[DFT-PBEsol] Sr2GeAl7 (P-4m2): energy of formation = -0.22 eV/atom
[WC] β-SiC, +4.5% equibiaxial strain in (111): energy relative to the unstrained cell = 69.03 meV/atom, mean in-plane stress, positive in tension = 21.74 GPa
[hybrid DFT (HSE06)] In2Al2AsBi3 (R3m): theoretical band gap = 0.00 eV
[DFT-PBEsol] In₅As₂Sb₃ (No. 44) (remark: without LO-TO splitting): top optical phonon = 211 cm-1
[M06-SX] CaAl₂C₂ (No. 164), at 8 gigapascals: theoretical smallest direct gap = 2.997 eV
[DD-PBE0] BrI (No. 63): theoretical band gap = 1.43 eV
[r2SCAN0] Cs₂HfCl₄Br₂ (No. 139): theoretical band gap = 5.97 eV
[DFT-PBEsol] Hg₂SnSiP₄ (No. 82): bulk modulus = 74 GPa
[hybrid DFT (HSE06)] HfRh2Fe (P4/mmm) (remark: not the ground state): density of states within about 0.2 eV of the Fermi level = 0.230 states/eV per atom, spin polarisation near the Fermi level = -61.52 %, largest spin moment on one atom = 3.466 μB
[hybrid DFT (HSE06)] YCuAg (No. 63): volume = 20.1 Å³/atom
[DFT-PBEsol] InGaAlAs₃ (No. 9): bulk modulus = 65 GPa
[DFT (r2SCAN)] TaZrCGe (No. 187): resistivity from phonons at 300 K (in the basal plane) = 40.67 μΩ cm, resistivity from phonons at 300 K (along c) = 88.67 μΩ cm, electron-phonon coupling constant λ = 0.806, electrons' mean free path at 300 K = 3.263 nm
[DFT (r2SCAN)] Ta₂NbWSe₆ (No. 146) (remark: doubtful: it relaxed to a cell whose proportions differ from the given one's by over 8%): theoretical band gap = 0.00 eV
[vdW-DF2] GeSi₄C₄Sn (No. 82), uniaxially strained by +0.75% along [001]: energy relative to the unstrained cell = 0.506 meV/atom, uniaxial stress, positive in tension = 1.610 GPa
[r2SCAN+D4] Li₂MgZnN₂ (No. 160), shear strain of +4.5% between the [11-20] and [1-100] directions: lowest optical phonon at the zone centre (negative if imaginary) = 199.1 cm⁻¹, mean electronic relative permittivity = 5.288, long-wavelength refractive index (mean over directions) = 2.300
[hybrid DFT (HSE06)] Ti2W (I4/mmm), +3% biaxial strain in the (001) plane: lowest optical phonon at the zone centre (negative if imaginary) = 105.8 cm⁻¹